Simulation summary

At the LDA level, SrBiSe₃ (strontium bismuth selenide) (C2/m) shows a hole effective mass (harmonic mean over directions) of 0.317 m₀.